orthorhombic AlAgSr [#51] by r²SCAN → mass per unit volume 4.86 g/cm³, signed distance to the hull of all other phases (positive above) 13 meV atom⁻¹, cohesive energy Ec 3.04 eV atom⁻¹, density of states at the Fermi energy 0.52 per eV per atom
PdC [P21/m] by r2SCAN+rVV10 → mass per unit volume 8.24 g/cm³, signed distance to the hull of all other phases (positive above) 89 meV atom⁻¹, cohesive energy Ec 5.99 eV atom⁻¹, density of states at the Fermi energy 0.72 per eV per atom